Simulation summary

Formula & Method & Remark & Activation barrier relative to the adsorbed reactant [eV] \\
\hline
the reaction CH3CHC(O)CCHCHC* → CH3CC(O)CCHCHC* + H* on Ir(111) & optB88-vdW//rev-vdW-DF2 & the same calculation in rev-vdW-DF2 missed its lab check & 0.58 \\